{"compound": "α-cristobalite SiO2(101) with 4.9 single silanols per nm²", "system": "C atom (in C16H41N4Nb; bonded to 2 H, N and C; C-N 1.46 Å, C-C 1.53 Å; one of 5 alike) of reacted Nb(NtBu)(NEt2)3 (turned into C16H41N4Nb (with H2 from the slab, on O)), coverage 0.61 per nm²", "method": "PBEsol ΔSCF on r2SCAN+rVV10 geometries", "remark": "not checked against measurements; other products may be lower", "core-level C 1s binding-energy shift (relative to C bonded to 2 H, N and C in gaseous Nb(NtBu)(NEt2)3, a mean over 6 such atoms) [eV]": 0.70}
{"compound": "clean (10-10) surface of β-Si3N4", "system": "C atom (bonded to 3 H and N; one of 2 alike) of intact adsorbed HNMe2, adsorbed at an areal density of 0.76/nm²", "method": "HSE06 ΔSCF on r2SCAN+rVV10 geometries", "remark": "not checked against measurements; a bond of the surface opens", "C 1s XPS chemical shift relative to C bonded to 3 H and N in gaseous dimethylamine (HNMe2) [eV]": 1.37}
{"compound": "nitrided SiO2 film on a 4H-SiC(11-20) substrate", "system": "C atom (bonded to 1 C at 1.65 Å and 3 Si at 1.91 to 1.95 Å; bonded to the added C; 5.5 Å into the 4H-SiC from the interface) at C on Si's site (charge 0; 6.8 Å into the 4H-SiC from the interface) in a stack", "method": "r2SCAN ΔSCF on HSE06 geometries", "remark": "atoms' shifts narrowly missed their lab check; one small model of the interface", "C 1s chemical shift relative to the same atom in the absence of the defect [eV]": 0.65}
{"compound": "hydroxyl-covered monoclinic HfO2(-111) with OH densities of 2.3 nm⁻² (terminal) and 2.3 nm⁻² (bridging)", "system": "C atom (in C8H20N2OTa; bonded to 3 H and C; C-C 1.53 Å; one of 3 alike) of the adsorbed product of the step O-Ta(NtBu)(NEt2)2* + H2O → O-Ta(NtBu)(NEt2)(OH)* + HNEt2 (earlier: Ta(NtBu)(NEt2)3 binds at O-H and loses NEt2 as HNEt2), adsorbed at an areal density of 0.76/nm²", "method": "r2SCAN ΔSCF on r2SCAN+rVV10 geometries", "remark": "not checked against measurements; the product may have lower forms", "core-level C 1s binding-energy shift (relative to C bonded to 3 H and C in gaseous Ta(NtBu)(NEt2)3, C-C 1.53 Å) [eV]": -0.18, "initial-state part of the C 1s shift (relative to C bonded to 3 H and C in gaseous Ta(NtBu)(NEt2)3, C-C 1.53 Å) [eV]": 0.62, "final-state (screening) part of the C 1s shift (relative to C bonded to 3 H and C in gaseous Ta(NtBu)(NEt2)3, C-C 1.53 Å) [eV]": -0.80}
{"compound": "hydroxylated α-Al2O3(0001), with 5.1 terminal OH and 5.1 bridging OH per nm²", "system": "C atom (in C6H8N, which has no bond to the surface; bonded to 2 C and N) of reacted aniline (turned into C6H8N (with H from the slab, with no bond to the surface)), coverage 0.73 per nm²", "method": "PBEsol ΔSCF on r2SCAN+rVV10 geometries", "remark": "not checked against measurements; other products may be lower", "C 1s core-level shift (CLS) referenced to C bonded to N and 2 C atoms in gas-phase PhNH2 [eV]": 0.82}
{"compound": "AlN(10-10) surface with every topmost Al capped by one NH2 and every topmost N by one H", "system": "C atom (in C9H17N2Zr; bonded to 3 H and N; one of 4 alike) of the adsorbed product of the step N-H* + ZrCp(NMe2)3 → N-Zr(C5H5)(NMe2)2* + HNMe2, adsorbed at an areal density of 1.08/nm²", "method": "HSE06 ΔSCF on r2SCAN+rVV10 geometries", "remark": "not checked against measurements; the product may have lower forms", "C 1s XPS peak shift on the binding-energy scale, referenced to the C site bonded to 3 H and N in the gas-phase ZrCp(NMe2)3 precursor [eV]": -1.37}
{"compound": "clean (0001) surface of ruthenium", "system": "C atom (bonded to 3 H and N; one of 4 alike) of intact adsorbed Mo(NtBu)2(NMe2)2, adsorbed at an areal density of 0.63/nm²", "method": "RPBE ΔSCF on r2SCAN+rVV10 geometries", "remark": "not checked against measurements; partly dissociated, with a bond stretched by over 18%", "core-level C 1s binding-energy shift (relative to C bonded to 3 H and N in gaseous Mo(NtBu)2(NMe2)2, after adding the adsorbate-free surface's work function) [eV]": -0.66}
{"compound": "hydroxylated (-111) face of monoclinic-phase ZrO2 bearing 4.5 bridging OH groups per square nanometer", "system": "C atom (bonded to 3 H and N; one of 6 alike) of intact adsorbed SiH(NMe2)3, adsorbed at an areal density of 0.75/nm²", "method": "HSE06 ΔSCF on r2SCAN+rVV10 geometries", "remark": "not checked against measurements; a bond of the surface opens", "C 1s XPS chemical shift vs. gas-phase SiH[N(CH3)2]3 (C bonded to 3 H and N) [eV]": -0.56}
{"compound": "clean (111) surface of copper", "system": "C atom (bonded to 3 H and C; one of 3 alike) of intact adsorbed tBuNH2, adsorbed at an areal density of 1.14/nm²", "method": "RPBE ΔSCF on r2SCAN+rVV10 geometries", "remark": "not checked against measurements; the hole is probably overscreened in this small cell", "core-level C 1s binding-energy shift (relative to C bonded to 3 H and C in gaseous tBuNH2, after adding the adsorbate-free surface's work function) [eV]": -0.78}
{"compound": "clean (110) surface of molybdenum", "system": "C atom (bonded to 3 H and C) of intact adsorbed Si(nPr)(OMe)3, adsorbed at an areal density of 0.65/nm²", "method": "PBEsol ΔSCF on r2SCAN+rVV10 geometries", "remark": "not checked against measurements; at best metastable, as a reacted form is lower; a charge-transfer final state, so the main line may lie higher", "core-level C 1s binding-energy shift (relative to C bonded to 3 H and C in gaseous Si(nPr)(OMe)3, after adding the adsorbate-free surface's work function) [eV]": 0.72}
{"compound": "chlorine-passivated Si(100)-2×1 surface with a single Cl on every dimer atom", "system": "C atom (in C4H11N; bonded to 3 H and C; one of 3 alike) of reacted tBuNH2 (bonded to the surface, from which Cl came loose), adsorbed at an areal density of 0.85/nm²", "method": "r2SCAN ΔSCF on r2SCAN+rVV10 geometries", "remark": "not checked against measurements; other products may be lower", "core-level C 1s binding-energy shift (relative to C bonded to 3 H and C in gaseous tBuNH2) [eV]": -0.02, "initial-state part of the C 1s shift (relative to C bonded to 3 H and C in gaseous tBuNH2) [eV]": 1.48, "final-state (screening) part of the C 1s shift (relative to C bonded to 3 H and C in gaseous tBuNH2) [eV]": -1.50}